compound; space group; system; functional; remark; result
a-Si2N2O slab carrying 1.7 NH2, 3.4 OH and 3.4 NH per nm² of surface; -; etch step (*N)(*O)2Si(NH2) + HCl(g) → (*N)(*O)2SiCl + NH3(g) (HCl replacing NH2), Si center, neighbors before reaction O (1.63 Å), O (1.64 Å), N (1.71 Å) and N (1.72 Å), scission of the 1.71 Å bond, 1.18 nm² cell; RPBE//r²SCAN+rVV10; "not checked against measurements; a proton is already shared or passed in the adsorbed state; one patch of a glass that a learned potential made; one site of one small amorphous model; the surface is metastable, as it has a lower form"; binding energy of the reactant to the surface (negative if bound) -0.35 eV
the reaction Ru(EtCp)(dmpd)* → Ru(dmpd)* + (EtCp)* on Ru(10-15) precovered with 5.9 CO per nm²; -; 1.69 nm² cell, dmpd: 2,4-dimethylpentadienyl; rev-vdW-DF2; "this method missed its lab check on clean surfaces' barriers; any barrier to entering the layer is left out; no saddle was found on the path"; apparent activation energy along the proposed path, relative to the reactant in the gas phase -3.62 eV
the reaction NiCp(NO)* + H* → Ni(NO)* + CpH* on Al/Ni-terminated NiAl(110) precovered with 10.7 H per nm²; -; 0.94 nm² cell; r²SCAN+rVV10//rev-vdW-DF2; "the same calculation in rev-vdW-DF2 missed its lab check on clean surfaces' barriers; the layer rearranges into a higher form than its reference, and a lower one may exist; the path's real top is probably higher; the barrier may be too low, as DFT didn't follow the whole path; a lower path may have been missed; only an estimate, as no saddle converged"; activation barrier with respect to the separately adsorbed reactants 2.42 eV
fragmentation of surface-bound SiH3CH3 into CH3 and SiH3 adsorbates on Si-terminated CoSi2(111) after preadsorption of 5.4 × 10¹⁴ Co atoms/cm²; -; surface cell area 1.12 nm²; harmonic transition-state theory on r²SCAN+rVV10//rev-vdW-DF2; "the same calculation in rev-vdW-DF2 missed its lab check on clean surfaces' barriers; may include the slab's own magnetism; an adsorbed state may be short-lived; it may split as it lands; only an estimate, as no saddle converged"; "200 °C forward rate constant, log10(k/s⁻¹) 5.7; 300 °C forward rate constant, log10(k/s⁻¹) 6.7; 400 °C forward rate constant, log10(k/s⁻¹) 7.5"
HfS2 (P-3m1) with Br on 2.08% of the S sites (6.2×10²⁰ cm⁻³); -; bulk layered crystal, periodic array of neutral dopants, at the undoped r2SCAN+rVV10 lattice, no spin-orbit coupling; r²SCAN on r²SCAN+rVV10 geometries; not checked against measurements; E_F relative to the CB edge (undoped host, equal number of excess electrons, jellium countercharge) 0.112 eV
Zn2SnO4 (P4122) doped to 3.1×10²¹ cm⁻³ with Ta on the Zn sublattice (12.5% of sites); -; ordered array of neutral impurities, 6 nearest-neighbor O, pure host's r2SCAN lattice, local symmetry 1, spin-orbit coupling neglected; LAK on r²SCAN geometries; "not checked against measurements; its carriers are neither clearly free nor bound"; "mean energy of the lowest Ta d resonance in the majority spin channel of the conduction band relative to the VBM 3.17 eV; E_min(Ta d, majority spin, CB) − E_VBM 3.04 eV; top of the lowest majority-spin Ta d level in the conduction band above the valence band edge 3.29 eV; occupancy f of the lowest Ta-d level in the CB (majority spin) 98 %; tantalum share of the lowest majority-spin Ta d band in the conduction band 71 %"
substitutional Cl at the O site in a-InGaZnO with In:Ga:Zn = 4:1:1; -; -; r²SCAN; "a learned potential made the glass; not checked against measurements; the sites that gave a value needn't be typical"; RMS deviation of the O vacancy filling reaction energy from its site average (source ½Cl2, q = +2 unfilled and +1 filled, electron chemical potential at the CBM) 0.61 eV
reaction Ni(iPr-dad)2* → Ni(CH3CH(CH3)NCHCHNC(CH3)CH3)(iPr-dad)* + H* on Ni/Si-terminated NiSi(111) precovered with 3.9 Cl per nm²; -; 1.54 nm² cell, iPr-dad: 1,4-diisopropyl-1,4-diazabutadiene; r²SCAN+rVV10//rev-vdW-DF2; "the same calculation in rev-vdW-DF2 missed its lab check on clean surfaces' barriers; includes a transfer of charge that depends on the cell, and is probably overstated; the layer rearranges into a higher form than its reference, and a lower one may exist; the search may have missed a lower arrangement of the layer"; E_TS − E_IS, with the adsorbed reactant as initial state 0.28 eV
clean Ti(0001) surface; -; "surface Ti atom (bonded to H and 9 Ti, and to O of the adsorbate; level with the adsorbate-free surface's top heavy atom) beside reacted MeOH (split into CH3O (on Ti) and H (on Ti)), adsorbate coverage of 0.84 per nm²"; RPBE ΔSCF on r²SCAN+rVV10 geometries; "its lab check passed, but had no case like this; other products may be lower"; "Ti 2p3/2 binding energy (referenced to the Fermi level, calibrated to one measured line) 453.84 eV; ΔE_B(Ti 2p3/2) relative to the substrate line 0.10 eV"
Co; Fm-3m; step along [010] on the (100) surface, unreconstructed, one layer high, from the vicinal (401) surface with terraces 6.9 Å wide, for the Co atom with 11 neighbours within 2.94 Å; PBEsol; -; "displacement u_⊥ from the bulk lattice site (normal to the vicinal plane, positive outwards) 0.02 Å; average change from bulk in the lengths of bonds to neighboring atoms -0.7 %; ε_d − E_F (occupied states only) -2.32 eV; atomic magnetic moment 1.66 Bohr magnetons"
the reaction SiH3CH3* → SiH2CH3* + H* on Co/Si-terminated CoSi(100) precovered with 1.9 (Cp) per nm²; -; 1.56 nm² cell; r²SCAN+rVV10//rev-vdW-DF2; "the same calculation in rev-vdW-DF2 missed its lab check on clean surfaces' barriers; the slab's lower magnetic state isn't used"; "E_a,rev (from separately adsorbed products) 0.57 eV; apparent activation energy relative to the gas-phase reactant -1.28 eV"
glassy ZrO2; -; reaction Zr-O + HBr → Zr-Br + H-O of one molecule with one Zr-O bond, in the pre-reaction complex at one representative 2.18 Å Zr–O bond, attacked Zr coordinated by 7 O, leaving O by 3 Zr at 102° and 103° to that bond; r²SCAN+rVV10; "a learned potential made the glass; other bonds change too"; "atoms-in-molecules (AIM) charge on the Zr undergoing attack 2.64 e; Bader charge on the leaving O atom -1.29 e; partial charge (Bader) on the molecule's Br -0.11 e; partial charge (Bader) on the transferred H 0.02 e"